Q: What does DFT-PBEsol give for Sn2Si3C4Ge in P3m1 ([11-20] axis strained uniaxially by +0.5%)?
A: The theoretical bandgap energy is 0.0 eV.

Task: estimate the DFT (LDA) result for Co2NiCu3Sn6 in R-3.
Answer: theoretical bandgap energy 0.0 eV

Task: estimate the DFT-HSE06 result for ordered ZnSe0.375Te0.625 in P3m1.
Answer: theoretical bandgap energy 1.5 eV

Task: estimate the SCAN result for CdBiSbTe in R3m (remark: doubtful: the gap is so narrow that the bands may be crossed or inverted).
Answer: theoretical bandgap energy 0.1 eV

Q: What does MS-PBEl give for MgHgSe2 in P3m1?
A: The theoretical bandgap energy is 0.3 eV.

Task: estimate the PBEsol+SOC result for VZn2 in P6/mmm (lattice fixed to that of VCu2).
Answer: theoretical bandgap energy 0.0 eV

Task: estimate the DFT-HSE06 result for Mg2ScAl in P4/mmm.
Answer: theoretical bandgap energy 0.0 eV

Task: estimate the HISS+SOC result for CaLaAgSe3 in P2_1/m.
Answer: theoretical bandgap energy 2.0 eV

Q: What does DFT-HSE06 give for MgIr2Sn2 in P-3m1 (+0.75% (11-20) biaxial strain)?
A: The theoretical bandgap energy is 0.0 eV.

Task: estimate the r2SCAN+SOC result for Pt5Pd in Cmmm.
Answer: theoretical bandgap energy 0.0 eV

Task: estimate the GW (G₀W₀@HSE06) result for Zr3SSe5 in P3m1 (under an applied pressure of 2 GPa).
Answer: theoretical bandgap energy 1.0 eV

Task: estimate the TM result for RhCo5 in P4/mmm (on the lattice of RhCu5).
Answer: theoretical bandgap energy 0.0 eV

Task: estimate the DFT-HSE06 result for Sr2OPo in P4/nmm (+4.5% shear strain between [001] and [110]).
Answer: theoretical bandgap energy 2.6 eV

Task: estimate the HSEsol result for Mg2YSi2 in P4/mmm (ε_biax = +1.6% in the (001) plane, all other strains zero).
Answer: theoretical bandgap energy 0.0 eV

Task: estimate the SCAN0 result for AlSbO4 in Cmcm (lattice fixed to that of AlAsO4).
Answer: theoretical bandgap energy 4.5 eV

Q: What does DFT (LDA) give for Ca2Pt2Ga in C2/m?
A: The theoretical bandgap energy is 0.0 eV.